Q: What does optB86b-vdW give for LaMn₂Ge₂N (Cmmm) (under biaxial strain of +2% in the (001) plane)?
A: The computed band gap is 0.00 eV.